DFT results

hydroxylated m-ZrO2(-111) at a bridging OH coverage of 4.5 nm⁻², surface O atom (bonded to H and 2 Zr, and to Si of the adsorbate; 0.2 Å above the adsorbate-free surface's top heavy atom) beside intact adsorbed trisilylamine, areal coverage of 0.75 per square nanometer / r2SCAN on r2SCAN+rVV10 geometries / Bader charge of O (ground state) -1.41 e / Bader charge of O (with the core hole, counting its charge) -0.87 e
corundum (aluminum(III) oxide), Hf replacing Al paired with Si replacing Al, in the q = 0 charge state / r2SCAN / Bader charge of O (mean over 3 atoms 1.9 Å from the defect's centre) -1.52 e / Bader charge of O (mean over 3 atoms 2.5 Å from the defect's centre) -1.68 e / Bader charge of Al (mean over 2 atoms 2.9 Å from the defect's centre) 2.51 e / Bader charge of O (mean over 3 atoms 3.1 Å from the defect's centre) -1.60 e / Bader charge of Al (mean over 3 atoms 3.1 Å from the defect's centre) 2.50 e
TiO2(101) (anatase, clean surface), O atom (bonded to H and C, and to Ti of the surface; donating an H bond to O) of intact adsorbed iPrOH, areal coverage of 0.86 per square nanometer / r2SCAN on r2SCAN+rVV10 geometries / Bader charge of O (ground state) -1.20 e / Bader charge of O (with the core hole, counting its charge) -0.76 e / adsorbate's gain of Bader electrons with the core hole (which overstates the charge transfer) 0.15
amorphous HfO2 with 6.7 F per nm², O atom (bonded to C) of intact adsorbed CO2, coverage 0.84 per nm² / r2SCAN on r2SCAN+rVV10 geometries (remark: one small patch, and a learned potential made the glass; the surface is metastable, as it has a lower form; a bond of the surface opens) / Bader charge of O (ground state) -1.07 e
α-quartz SiO2(10-10) (vicinal silanol density 7.6 nm⁻²), surface O atom (bonded to H and Si, and to Hf of the adsorbate; donating an H bond to O; level with the adsorbate-free surface's top heavy atom) beside intact adsorbed HfCl4, areal coverage of 0.76 per square nanometer / r2SCAN on r2SCAN+rVV10 geometries / Bader charge of O (ground state) -1.53 e / Bader charge of O (with the core hole, counting its charge) -0.91 e
rhombohedral lanthanum aluminium oxide (R-3c, rhombohedral), Ca replacing La paired with a vacancy on the O sublattice, charge +1, atom: O with 2 Al at 1.85 to 1.95 Å, 3 La at 2.63 to 2.82 Å and 1 Ca at 2.65 Å, 2.5 Å from the defect / r2SCAN / Bader charge of O (ground state) -1.58 e / change in the Bader charge of O (from the perfect crystal) -0.03 e
clean h-La2O3(0001) surface, surface O atom (bonded to H and 3 La; 0.5 Å above the adsorbate-free surface's top heavy atom) beside reacted H2S (split into SH (on La) and H (on O)), areal coverage of 0.83 per square nanometer / r2SCAN on r2SCAN+rVV10 geometries (remark: other products may be lower; a little less sure, as it converged slowly) / Bader charge of O (with the core hole, counting its charge) -0.85 e
pristine molybdenum (110) substrate, O atom (bonded to C; one of 3 alike) of intact adsorbed Cr(CO)6, areal coverage of 0.89 per square nanometer / r2SCAN on r2SCAN+rVV10 geometries (remark: a charge-transfer final state, so the main line may lie higher) / Bader charge of O (with the core hole, counting its charge) -0.72 e / adsorbate's gain of Bader electrons with the core hole (which overstates the charge transfer) 0.86
α-SnO (P4/nmm), K on Sn's site next to interstitial H, charge 0, atom: O with 3 Sn at 2.14 to 2.16 Å and 1 K at 2.60 Å, 2.6 Å from the defect / r2SCAN / Bader charge of O (ground state) -1.31 e / change in the Bader charge of O (from the perfect crystal) 0.01 e
cubic cobalt disilicide (CoSi2) (Fm-3m, cubic), O interstitial defect, non-ground-state low-energy site, O with CN 2 (Si), host Co off-site, d = 1.08 Å from nearest ideal Co site / r2SCAN / Bader charge of O -1.64 e / Bader volume of O 12.0 Å³
bare (010) face of beta-Ga2O3, surface O atom (bonded to Ga, and to Si of the adsorbate; 1.1 Å above the adsorbate-free surface's top heavy atom) beside reacted SiCl4 (split into Cl2Si (on O) and 2 × Cl (on Ga)), areal coverage of 0.73 per square nanometer / r2SCAN on r2SCAN+rVV10 geometries (remark: the surface is metastable, as it has a lower form; other products may be lower) / Bader charge of O (ground state) -1.46 e / Bader charge of O (with the core hole, counting its charge) -0.83 e
pristine aluminum (111) substrate, O atom (bonded to 3 Al of the surface) of the adsorbed product of the step OMe* → O* + CH3* (earlier: OMe is adsorbed alone), areal coverage of 0.91 per square nanometer / r2SCAN on r2SCAN+rVV10 geometries (remark: the product may have lower forms) / Bader charge of O (ground state) -1.76 e / Bader charge of O (with the core hole, counting its charge) -1.07 e / adsorbate's gain of Bader electrons with the core hole (which overstates the charge transfer) 0.32